[r²SCAN] amorphous InGaZnO₄ generated with a cooling rate of 3 K/ps, O atom (bonded to 1 In, 2 Ga and 1 Zn at 1.91 to 2.23 Å), quenched, defect-free, sample ID 1 (remark: such values missed their lab check; a learned potential made the glass): quadrupole coupling C_Q of ¹⁷O = -2.88 MHz, field-gradient asymmetry η = 0.80
[LAK on r2SCAN geometries] Ga₂O₃ in the amorphous state, O atom (bonded to 3 Ga; 3.21 Å from the defect) at interstitial H (charge -1; as a hydroxyl; nearest metals Ga at 2.4 Å, Ga at 2.5 Å, Ga at 2.5 Å, Ga at 2.6 Å and Ga at 2.9 Å) (remark: such values missed their lab check; a learned potential made the glass; metals trap two of the electrons, and in HSE06 such forms are almost never as stable as charge +1): quadrupole coupling C_Q of ¹⁷O = 4.67 MHz